Cu2Ge3As2Te2 [Cmc21] | r2SCAN+rVV10 | rigidity modulus 33 GPa | Young's modulus E 86 GPa